Ba2ZrVS6 (P-3m1) | PBE | calculated VBM–CBM gap 0.0 eV
SnSiO4 (P21), +1.2% uniaxial strain along [100] | HSE06@PBE | calculated VBM–CBM gap 4.2 eV
β-MnO2 (P42/mnm), +6.75% shear strain between [100] and [001] | SCAN | calculated VBM–CBM gap 0.5 eV [measured: unstrained MnO2 (pyrolusite, P42/mnm): band gap 0.25 eV]
ZnTe | HSE06+SOC | calculated VBM–CBM gap 1.8 eV [measured: band gap 2.2 eV (approximate)]
SrAl2HfO6 (Imm2) | PBE0@PBE | calculated VBM–CBM gap 6.7 eV
TiSiO4 (F-43m), at 1.5 GPa | GW (G0W0 from LDA) | calculated VBM–CBM gap 7.3 eV
PbZrSe3 (P6_3/mmc) | r²SCAN | calculated VBM–CBM gap 0.0 eV
LiCdC12 (P6/mmm) | PBE | calculated VBM–CBM gap 0.0 eV